r²SCAN+rVV10 run on polar orthorhombic (Pca21) HfO2 with N on 1.56% of the anion sites and H on 1.56% of the anion sites, stress-free, Hf32O62NH cell finished: mean Bader net atomic charge on hafnium = 2.72 e, mean Bader net atomic charge on oxygen = -1.37 e, mean Bader net atomic charge on nitrogen = -1.75 e, mean Bader net atomic charge on hydrogen = -0.65 e